At the rev-vdW-DF2 level, an ordered monolayer of the alkyne C12H5F17 (Si-H* + R-C≡CH → Si-CH=CHR*, R = 1H,1H,2H,2H-perfluorodecyl) on (2×1)-reconstructed Si(100) surface with each dimer atom capped by a single H (remark: not checked against measurements; a small difference, which magnifies errors) shows a ΔE_rxn per additional molecule for a coverage change from 2.26 to 3.38 nm⁻² (exothermic if negative) of -2.7 eV.
According to HSE06 (partly with r2SCAN force constants) + T-matrix and Boltzmann transport, substitutional Si on the N site in hexagonal gallium(III) nitride (q = -1, defect density 1×10²⁰ cm⁻³, without phonon-carrier scattering, orientational average) (remark: the same calculation in r2SCAN missed its lab check on dopants that give free carriers; the defect's scattering is probably a little low; the change in the bonds probably reaches beyond the atoms calculated) has a κ_lat(200 K) of 194 W/m·K, a κ_lat(400 K) of 99.5 W/m·K and a κ_lat(600 K) of 69.7 W/m·K.
According to DFT-r2SCAN, an In atom (bonded to 5 O at 2.04 to 2.27 Å) in amorphous InGaZnO4 generated with a cooling rate of 3 K/ps (melt-quench model no. 1, without defects) (remark: such values missed their lab check, which had only other elements; a learned potential made the glass) has a ¹¹⁵In quadrupolar coupling constant C_Q of 191 MHz and a quadrupole asymmetry parameter η of 0.50.
According to transition-state theory on HSE06-D3(BJ)//r2SCAN+rVV10, the reaction Mo(CO)6 → Mo(CO)5* + CO (neutral ligand's displacement) on β-Si3N4(0001) bearing 6.0 NH2 groups and 6.0 NH groups per nm² (surface cell area 1.50 nm²) (remark: not checked against measurements) has a log₁₀ of the first-order rate constant for reaction from the adsorbed state, in s⁻¹, at 300 °C of 0.6 and a log₁₀ of the first-order rate constant for reaction from the adsorbed state, in s⁻¹, at 400 °C of 2.4.
At the DFT-HSE06 level, substitutional Cl on the C site in 4H-silicon carbide (C_h site, net magnetic moment 1 μB when the charge is 0 and 0 μB when it is -1) (remark: such values missed their lab check) shows an emission FWHM at 0 K for hole capture in charge state -1 of 0.48 eV.
At the HSE06 on r2SCAN geometries level, an O atom (bonded to 1 In and 3 Zn; 3.12 Å from the defect) at interstitial H (charge -1; as H on metal; nearest metals Zn at 1.6 Å, In at 2.1 Å, Zn at 2.6 Å, Zn at 3.2 Å and Zn at 3.2 Å) in non-crystalline In-Zn oxide of metal composition In:Zn = 1:5 (remark: such values missed their lab check; a learned potential made the glass; usually not the lowest form at this charge) shows a ¹⁷O quadrupolar coupling constant C_Q of -1.52 MHz.
At the DFT-HSE06 level, Ni on Zn's site in zinc-blende ZnSe (F-43m) shows a shortest Ni–Se bond length, q = 0 of 2.42 Å, a Δr(Ni) from the lattice site, q = 0 of 0.11 Å, a shortest Ni–Se bond length, q = -1 of 2.41 Å and a Δr(Ni) from the lattice site, q = -1 of 0.05 Å.
At the r2SCAN+rVV10 level, one CH4 molecule in low-density non-crystalline SiO2 (transition-state structure in the ring of 8 Si and 8 O forming one cell's limiting constriction, whose centre lies 2.62 Å from the nearest atom of the undistorted network, shortest contact 2.31 Å from guest H to host O) (remark: the glass is a bond-switching model) shows a net Bader charge on the molecule of 0.01 e, a greatest distance between bonded atoms of the molecule of 1.092 Å, a maximum displacement magnitude among the glass matrix atoms of 0.22 Å and an E_strain (glass) of 0.10 eV.
At the DFT-PBEsol level, Si randomly substituted for Rh in Rh2Si (#62) (defect-to-lattice-site ratio 6.2:100, corresponding to 9% of the rhodium positions) (remark: the perfect host distorts too) shows a density of 9.28 g/cm^3 and a relative volume difference from the pristine crystal with the same number of sites (uncertain by 0.5 percentage points or more) of 1.1 %.
According to RPBE, W substituting for Rh at the Σ3 (111)[1-10] symmetric tilt grain boundary in CsCl-type RhAl (one solute atom per 0.61 nm²) (remark: not checked against measurements) has an E_seg at the most stable segregation site, relative to a substitutional site in bulk RhAl (negative if bound) of -0.73 eV.
At the ωB97M-V//PBE0-D3(BJ) level, gaseous WO2 (remark: spin-contaminated) shows a multiplicity of the most stable spin state of 1.
According to DFT-r2SCAN, O interstitial near the amorphous Al2O3/amorphous InGaZnO4 interface (within amorphous InGaZnO4, 2.3 Å off interface 1, attached to 2 O in charge state q = +2, to 2 Ga and 1 Zn in charge state q = -2) (remark: one site in one model; a metastable level in HSE06; the glass itself may hold the carrier; includes a wider rearrangement of the stack; the same calculation in HSE06 missed its lab check) has a (+2/+1) charge transition level above the a-InGaZnO4 VBM of 0.13 eV.